| Compound | System | Functional | Isotropic ¹⁴N hyperfine coupling a [MHz] | Axial ¹⁴N hyperfine coupling b (A∥ = a + 2b) [MHz] | Quadrupole coupling eQVzz/h of ¹⁴N [MHz] | Field-gradient asymmetry η | Net spin on the atom (in its Voronoi cell) [electrons] | Net s spin on the atom (in its PAW sphere) [electrons] |
|---|---|---|---|---|---|---|---|---|
| corundum (aluminum(III) oxide) | nitrogen atom occupying an oxygen lattice site neighboring a zirconium atom occupying an aluminum lattice site (N_O–Zr_Al), charge -1, spin 1/2, about C1 symmetry, nucleus: N with 3 Al at 1.83 to 1.92 Å and 1 Zr at 2.06 Å, part of the defect, 2.06 Å from the atom with the most spin | HSE06 hybrid DFT | -1.54 | 0.26 | -1.35 | 0.32 | -0.004 | -0.001 |